A (101̄2)-oriented surface of ZrZnIn [P6₃/mmc] was studied in r2SCAN, where its surface energy equals 1.36 J/m2. TiO2 [P21/c] was studied in r2SCAN, where its binding energy of a hydrogen-like acceptor equals 4.1 meV, its orbital radius of a hydrogen-like acceptor equals 10.9 Å and its static permittivity that screens a point charge equals 169.5.